{"compound": "Pt5GaAl2", "space_group": "Pbam", "method": "r2SCAN", "5d-projected local density of states at the Fermi level per eV per platinum atom": 0.29, "4s-projected local density of states at the Fermi level per eV per gallium atom": 0.044, "4p-projected local density of states at the Fermi level per eV per gallium atom": 0.10, "3p-projected local density of states at the Fermi level per eV per aluminum atom": 0.30}
{"compound": "Ta4NbV", "space_group": "C2/m", "method": "r2SCAN", "5d-projected local density of states at the Fermi level per eV per tantalum atom": 0.89, "4d-projected local density of states at the Fermi level per eV per niobium atom": 0.92, "3d-projected local density of states at the Fermi level per eV per vanadium atom": 1.02}